Simulation summary

Task: estimate the RPBE result for the (0001) surface plane of trigonal titanium lead oxide (Ti6Pb2O) (#164).
Answer: ΔE_F (RPBE) -2.60 eV

Q: What does RPBE give for an InZr2N MAX phase(10-10) slab (slab: large)?
A: The ΔE_F (RPBE) is -1.896 eV.

Task: estimate the RPBE result for a tetragonal Zr-Ni-Al compound ZrNi2Al5(114) slab (#139) (slab: large).
Answer: ΔE_F (RPBE) -1.43 eV

Task: estimate the RPBE result for a rocksalt zirconium carbide(100) slab (slab: large).
Answer: ΔE_F (RPBE) -0.598 eV

Task: estimate the RPBE result for the (001) surface plane of orthorhombic scandium titanium nitride (Sc2TiN3) (#71) (slab: large).
Answer: ΔE_F (RPBE) -1.52 eV

Task: estimate the RPBE result for a rocksalt lanthanum monotelluride(100) slab (#225) (slab: large).
Answer: ΔE_F (RPBE) -2.05 eV